First-principles data

[r2SCAN] orthorhombic Ba₂Sr₄Ge₃N₄ [#68], temperature: 300: τ_4ph⁻¹/τ_tot⁻¹ for heat-carrying modes (r2SCAN-BTE, T = 300 K) = 10.9 %, r2SCAN BTE mean free path Λ50 at 50% thermal conductivity accumulation at 300 K = 30.5 nm
[r2SCAN] tetragonal Cu₅Be₂Si₂BS₁₀ [#82], temperature: 300: τ_4ph⁻¹/τ_tot⁻¹ for heat-carrying modes (r2SCAN-BTE, T = 300 K) = 7.9 %, r2SCAN BTE mean free path Λ50 at 50% thermal conductivity accumulation at 300 K = 162.8 nm
[r2SCAN] monoclinic Mg₆HfV₂O₁₀ [#11], temperature: 300: τ_4ph⁻¹/τ_tot⁻¹ for heat-carrying modes (r2SCAN-BTE, T = 300 K) = 10.0 %, r2SCAN BTE mean free path Λ50 at 50% thermal conductivity accumulation at 300 K = 14.1 nm
[r2SCAN+rVV10] tetragonal AgIn₃Sb₂Te₂ [#115], temperature: 300: τ_4ph⁻¹/τ_tot⁻¹ for heat-carrying modes (r2SCAN-BTE, T = 300 K) = 31.0 %, r2SCAN BTE mean free path Λ50 at 50% thermal conductivity accumulation at 300 K = 35.5 nm
[r2SCAN] magnesiochromite (MgCr₂O₄), temperature: 300: τ_4ph⁻¹/τ_tot⁻¹ for heat-carrying modes (r2SCAN-BTE, T = 300 K) = 4.6 %, r2SCAN BTE mean free path Λ50 at 50% thermal conductivity accumulation at 300 K = 224.2 nm
[r2SCAN] Tl6TeO12 [R-3], temperature: 300: τ_4ph⁻¹/τ_tot⁻¹ for heat-carrying modes (r2SCAN-BTE, T = 300 K) = 11.3 %, r2SCAN BTE mean free path Λ50 at 50% thermal conductivity accumulation at 300 K = 51.5 nm
[r2SCAN] rhombohedral Al₃V₈(BO₃)₁₁ [#155], temperature: 300: τ_4ph⁻¹/τ_tot⁻¹ for heat-carrying modes (r2SCAN-BTE, T = 300 K) = 4.0 %, r2SCAN BTE mean free path Λ50 at 50% thermal conductivity accumulation at 300 K = 39.6 nm
[r2SCAN+rVV10] tetragonal Tb₂MnO₄(PO₄) [#119], temperature: 300: τ_4ph⁻¹/τ_tot⁻¹ for heat-carrying modes (r2SCAN-BTE, T = 300 K) = 6.2 %, r2SCAN BTE mean free path Λ50 at 50% thermal conductivity accumulation at 300 K = 61.1 nm
[r2SCAN] monoclinic In₂P₁₂N₂₁ [#12], temperature: 300: τ_4ph⁻¹/τ_tot⁻¹ for heat-carrying modes (r2SCAN-BTE, T = 300 K) = 6.4 %, r2SCAN BTE mean free path Λ50 at 50% thermal conductivity accumulation at 300 K = 18.7 nm
[r2SCAN] monoclinic Ac₂Si₂O₇ [#14], temperature: 300: τ_4ph⁻¹/τ_tot⁻¹ for heat-carrying modes (r2SCAN-BTE, T = 300 K) = 5.1 %, r2SCAN BTE mean free path Λ50 at 50% thermal conductivity accumulation at 300 K = 36.1 nm
[r2SCAN] trigonal InBr₃ [#147], temperature: 300: τ_4ph⁻¹/τ_tot⁻¹ for heat-carrying modes (r2SCAN-BTE, T = 300 K) = 12.7 %, r2SCAN BTE mean free path Λ50 at 50% thermal conductivity accumulation at 300 K = 29.5 nm
[r2SCAN] AlCrP2O2N4 [P-1], temperature: 300, grain: 20: τ_4ph⁻¹/τ_tot⁻¹ for heat-carrying modes (r2SCAN-BTE, T = 300 K) = 1.9 %, r2SCAN BTE mean free path Λ50 at 50% thermal conductivity accumulation at 300 K = 149.7 nm